We ran hybrid DFT (HSE06) on V_O near the a-HfO2/a-InGaZn4O7 interface (z = 1.8 Å into amorphous InGaZn4O7, with z = 0 at interface 1) (remark: one site in one model; one charge is only metastable; the glass itself may hold the carrier; a lower structure may be missing; this method missed its lab check) and found that its thermodynamic transition level ε(+2/0) relative to the valence band maximum of amorphous InGaZn4O7 is 3.08 eV.
We ran TASK on substitutional zinc (Zn_Al) near the interface in an amorphous Al2O3-on-InGaZn4O7 stack, both layers amorphous (within a-Al2O3, 5.1 Å beyond interface 2, first shell of 5 O) (remark: one site in one model; a metastable level in HSE06; includes a wider rearrangement of the stack; involves a charge at which the stack's own anions bond to each other; not converged with the cell's size; the same calculation in HSE06 missed its lab check) and found that its thermodynamic transition level ε(+1/0) relative to the valence band maximum of amorphous InGaZn4O7 is 1.00 eV.